Computed values

1. orthorhombic CuAgIn4Sn4 (Amm2, #38): PET-OMAD-S (machine-learned potential) (remark: doubtful: the cell and its end members may not have kept one structure) mixing energy relative to AgIn2Sn2 and CuIn2Sn2 in the Fmm2 structure 9.954 meV/atom